DFT results

crystal; system; functional; remark; sum of the lowest formation energy and the long-range migration barrier, charge +1 [eV]
interstitial H in non-crystalline InGaZnO4; structure 8, 168 atoms per cell, E_F = E_C, μ = ½E(H2); HSE06 (relaxed in HSE06); "a learned potential made the glass; the activation energy is too high, to judge by measurements; corrected for the glass's own relaxation"; 0.32
H interstitial in amorphous In-Sn-Zn-O (In:Sn:Zn = 1:1:1); structure 5, 150 atoms per cell, E_F = E_C, μ = ½E(H2); HSE; "a learned potential made the glass; the activation energy is too high, to judge by measurements on In-Ga-Zn oxides"; 0.05
interstitial H in amorphous Sn-Zn oxide (Sn:Zn = 1:2); mean over samples, Fermi level at the conduction band minimum, against ½H2; HSE06 (relaxed in HSE06); "a learned potential made the glass; the activation energy is too high, to judge by measurements on In-Ga-Zn oxides"; 0.20
interstitial H in amorphous In-Ti-O with an In/Ti atomic ratio of 5/1; structure 5, 155 atoms per cell, E_F = E_C, μ = ½E(H2); DD-PBE0; "a learned potential made the glass; the activation energy is too high, to judge by measurements on In-Ga-Zn oxides"; 0.55
H_i in a-InGaSnZnO (In:Ga:Sn:Zn = 2:1:1:2); structure 1, 145 atoms per cell, E_F = E_C, μ = ½E(H2); HSE; "a learned potential made the glass; the activation energy is too high, to judge by measurements on In-Ga-Zn oxides"; 0.36